Calculated properties

crystal & symmetry & system & functional & result \\
\hline
Ge1 N4 Si1 Zn2 & #82 & - & r²SCAN & density ρ 5.53 g/cm^3; decomposition energy ΔE$_d$ (compound minus competing phases) 10 meV atom⁻¹; cohesion energy 4.45 eV per atom \\
ordered Na$_{0.125}$Li$_{1.875}$O(110) & #216 & - & r²SCAN & surface energy 0.7 J/m^2 \\
K3 O4 Sb1 & #2 & - & r2SCAN+rVV10 & shear modulus μ 22 GPa; Young's modulus E 57 GPa \\
Sc2TiWN5H & P1 & (11-2) surface & r²SCAN & surface energy 1.2 J/m^2 \\